First-principles data

Ag3BiS2Te2 (C2) was studied in HISS (remark: doubtful), where its calculated smallest direct gap equals 0.413 eV. KHI2 (I4/mcm) was studied in r²SCAN, where its electron effective mass equals 0.77 electron masses. Within HSEsol, Y3Bi5O4 (C2) is found to have a density of states within about 0.4 eV of the Fermi level of 0.275 states/eV per atom. InPS3 (C2/m) was studied in r2SCAN+D3(BJ), where its lowest optical phonon at the zone centre (negative if imaginary) equals -245.0 cm⁻¹.